Calculated properties

[HSE12s] tetragonal ordered Hg₀.₅Zn₀.₅Te(110) in I-42d, film thickness 11.1 Å: EA = 3.8 eV
[HSE06] monoclinic Fe₇Ga₃(110) in C2/m, film thickness 10.5 Å: theoretical band-gap energy = 0.0 eV